First-principles data

Within BLYP, the (0 0 1) surface of monoclinic Pt₄La₃Ge₂ in C2/m, No. 12 (16.5 Å film) is found to have a DOS within ~0.2 eV of E_F of 0.582 states/eV per atom.